DFT results

Crystal  Symmetry  Case  Method  Remark  Formation energy [eV]
TaMo4CN4  P3m1  neutral Ta-on-Mo antisite (site 1 of 4), 40-atom cell, from the pure elements  PET-OMat-S (machine-learned potential)  -  -1.89
CsAlCl4  Pnma, #62  neutral V(Al) center, vs. pure elements, 24 atoms/cell  DFT-r2SCAN  doubtful: the cell, or its vacuum, may be too small for this result  8.48
CsNiC2N2Br  I4/mmm, #139  neutral C(N) center, vs. pure elements, 28 atoms/cell  DFT (LDA)  doubtful: it includes the strain energy of another functional's geometry  3.31
Hf6MnAs2  P31m, #157  neutral Mn(Hf) center (14-fold site), vs. pure elements, 27 atoms/cell  DFT-r2SCAN  doubtful: it includes the strain energy of another functional's geometry  1.37